Calculated properties

Cd substituting for Zn in SrAu2Zn2 [I4/mmm] (25% Cd) was studied in r2SCAN+SOC, where its density of states N(E) averaged over approximately E_F ± 0.4 eV equals 0.391 states/eV per atom.
Within DFT-PBEsol, W incorporated on the vanadium sublattice in mcbirneyite (Cu3V2O8) (1 out of 4) is found to have a substitution energy E_sub of 0.4 eV.
Zr2Au2In [P42/mnm] was studied in r2SCAN+rVV10, where its density of states N(E) averaged over approximately E_F ± 0.4 eV equals 0.552 states/eV per atom.
Within DFT-HSE06, trigonal MgZn5Se4Te2 [P31m, #157] is found to have a theoretical E_g of 2.2 eV.
Within DFT-r2SCAN, the (0 0 1) monoclinic CdGa2SnO6 surface [C2/c, #15] (11.1 Å thick layer) is found to have a conduction band minimum below the vacuum level of 5.1 eV.
the (1 0 0) orthorhombic V4WRu surface [Cmmm, #65] (6.3 Å thick layer) was studied in DFT-PBEsol, where its electron work function equals 4.8 eV.
Within HISS, the (010) surface of IrPtGe2 [P21/m] (5.5 Å film) is found to have an electron work function of 4.9 eV.
The (0001) surface of TaCo3 [P63/mmc] (8.2 Å film) was studied in DFT-PBEsol, where its electron work function equals 5.0 eV.
Within DFT-HSE06, Pd incorporated on the vanadium sublattice in scheelite-type YVO4 (1 out of 8) is found to have a theoretical maximum bandgap in the neighbourhood of the Fermi energy of 1.410 eV, a theoretical HOMO-LUMO energy gap ΔE_HL of 1.410 eV, a total magnetization of the cell of 1 Bohr magnetons and a maximum site-projected spin moment of 0.334 Bohr magnetons. When undoped YVO4 (I41/amd) is measured, the band gap is 3.5 eV (host of activated phosphor).
Bi substituting for Pb (site 1 of 4) in Pb7Se2Te5 [P-1] (1 in 14) was studied in AM05 (remark: doubtful: it includes the strain energy of another functional's geometry), where its substitution energy E_sub equals 0.9 eV.
the (11-20) trigonal CaMg2PBi surface [P3m1, #156] (6.7 Å thick layer) was studied in HISS, where its VBM depth below vacuum equals 4.8 eV.
A neutral Ni-on-Ti antisite defect in cubic HfTiMoNi [F-43m, #216] (32-atom simulation cell) was studied in DFT-HSE06, where its density of states N(E) averaged over approximately E_F ± 0.4 eV equals 0.511 states/eV per atom.
Ge incorporated on the Te sublattice in zinc-blende BeTe (1 out of 27) was studied in MACE-MPA-0 (machine-learned potential), where its substitution energy E_sub equals 2.6 eV.
The (11-20) surface of Ti3NiS6 [R-3] (8.6 Å film) was studied in vdW-DF2 (remark: doubtful: it includes the strain energy of another functional's geometry), where its γ_surf equals 0.5 J/m2.
A neutral In-on-Ti antisite defect in hexagonal Ti3Rh2In3 [P-62m, #189] (24-atom supercell, elemental reference states) was studied in PET-OMat-S (machine-learned potential), where its formation energy equals 1.3 eV.
Within PET-OMAD-S (machine-learned potential), a neutral S-on-Se antisite defect in orthorhombic Pb4S3Se [Fmm2, #42] (32-atom supercell, elemental reference states) is found to have a formation energy of -0.1 eV.
monoclinic B3PAsSb [Cm, #8] was studied in HSEsol, where its theoretical maximum bandgap in the neighbourhood of the Fermi energy equals 1.225 eV and its theoretical HOMO-LUMO energy gap ΔE_HL equals 1.225 eV.
trigonal InAl3P2Sb2 [P3m1, #156] was studied in SCAN+rVV10, where its directional harmonic mean hole mass ⟨1/m_h*⟩⁻¹ equals 0.256 m0.
The neutral Pd self-interstitial in trigonal Y2Rh3PdIn2 [P3m1, #156] (32-atom supercell, elemental reference states) was studied in r2SCAN+rVV10, where its formation energy equals -0.8 eV.
Within DFT-r2SCAN, a neutral Mo-on-W antisite defect (next to 4 Mo and 4 W) in tetragonal W3Mo [P4/mmm, #123] (32-atom simulation cell) is found to have a density of states N(E) averaged over approximately E_F ± 0.4 eV of 0.462 states/eV per atom.
tetragonal Nb5As4 [I4/m, #87] was studied in BEEF-vdW, where its density of states N(E) averaged over approximately E_F ± 0.4 eV equals 0.444 states/eV per atom.
the (11-20) trigonal AlB3P2As2 surface [P3m1, #156] (8.4 Å thick layer) was studied in vdW-DF, where its theoretical smallest direct gap equals 0.822 eV.
Within PBEsol+U+SOC, Br incorporated on the S sublattice in tetragonal UOS [P4/nmm, #129] (1 out of 8) (remark: doubtful) is found to have a density of states N(E) averaged over approximately E_F ± 0.4 eV of 0.112 states/eV per atom.
Within PBEsol+D3, AuGaTe2 [Ibam] (remark: doubtful: it includes the strain energy of another functional's geometry) is found to have a formation enthalpy of -0.2 eV per atom.
Hg substituting for Zn (site 2 of 2) in Ba2Zn2PAsO [Cm] (1 in 8) was studied in DFT-PBEsol, where its substitution energy E_sub equals 1.0 eV.
A (110) film of Ta4VMo (thickness of about 9 Å, with substitution of the outermost V by Ti) was studied in DFT-PBEsol, where its electron work function equals 4.8 eV.
The (101) surface of MgTi2Pt2 [P4/mbm] (9.6 Å film) was studied in DFT-HSE06, where its theoretical E_g equals 0.0 eV.
Within DFT-HSE06, In substituting for Ge in LaFe3Ge2 [P63/mmc] (1 in 12) is found to have a density of states N(E) averaged over approximately E_F ± 0.4 eV of 0.419 states/eV per atom, a spin polarization near E_F of -18.75 %, a total magnetization of the cell of 44.92 Bohr magnetons and a maximum site-projected spin moment of 2.973 Bohr magnetons.
S incorporated on the O sublattice (next to 2 Si) in K2NiF4-type Ca2SiO4 (1 out of 20) was studied in DFT-r2SCAN, where its substitution energy E_sub equals 6.5 eV.
Within DFT-r2SCAN, Co incorporated on the Pd sublattice (next to 8 Pd and 4 Sc) in tetragonal ScHfPd6 [P4/mmm, #123] (1 out of 24) (remark: doubtful) is found to have a substitution energy E_sub of 1.3 eV.
Within DFT (LDA), a neutral missing Al atom (site 3 of 3) in tetragonal SrAl12 [I4/mmm, #139] (Al-rich environment, 52 atoms per supercell) (remark: doubtful: it includes the strain energy of another functional's geometry) is found to have a formation energy of 0.6 eV.
Te incorporated on the I sublattice (3-fold site) in monoclinic Rb2NbBr2I4 [C2/m, #12] (1 out of 16) was studied in r2SCAN+SOC (remark: doubtful: it includes the strain energy of another functional's geometry), where its substitution energy E_sub equals 0.7 eV.